First-principles data

## Al2SbAs (space group P-4m2), Al-site Sn, sublattice concentration 1/16
PET-OMAD-S (machine-learned potential) results
substitution energy: 0.67 eV

## Si5C2Ge3 (space group Cm), C-site B (site 1 of 2), sublattice concentration 1/6
PET-OMAD-S (machine-learned potential) results
substitution energy: -1.04 eV

## nickel platinum silicide NiPtSi (space group P31m), Si-site In (next to 6 Ni and 3 Pt), sublattice concentration 1/9
PET-OMat-S (machine-learned potential) results
substitution energy: 1.26 eV

## HfSi4C5 (space group I-4), C-site B (next to 4 Si), sublattice concentration 1/20
MACE-MPA-0 (machine-learned potential) results
substitution energy: 1.34 eV

## zinc tin nitride ZnSnN2 (space group R3m), N-site O (next to 3 Sn and 1 Zn), sublattice concentration 1/14
SevenNet-0 (machine-learned potential) results
substitution energy: -2.36 eV

## Sn2CGe (space group R3m), Sn-site Nb (3-fold site), sublattice concentration 1/14
DFT-PBE results
remark: doubtful: it includes the strain energy of another functional's geometry
substitution energy: -0.04 eV

## tungsten molybdenum sulfide WMoS4 (space group R3m), Mo-site In, sublattice concentration 1/4
DFT-PBE results
remark: doubtful: it includes the strain energy of another functional's geometry
substitution energy: 5.54 eV

## Li-Zn compound LiZn3 (space group P63/mmc), Li-site Cu, sublattice concentration 1/6
DFT-PBEsol results
remark: doubtful
substitution energy: 0.34 eV